DFT results

formula & symmetry & method & alloy formation enthalpy from the P42/mnm parent compounds CdTe and HgTe [meV per atom] \\
\hline
ordered Cd$_{0.25}$Hg$_{0.75}$Te & Amm2 & Stillinger-Weber (force field) & -0.343 \\